DFT results

According to SevenNet-0 (machine-learned potential), GeSi9 (R3m) (remark: without LO-TO splitting) has a top optical phonon of 411 cm-1.
At the DFT-PBEsol level, NiAl2 (I4/mmm) (under +2.25% shear between [001] and [100]) (remark: without LO-TO splitting) shows a top optical phonon of 453 cm-1.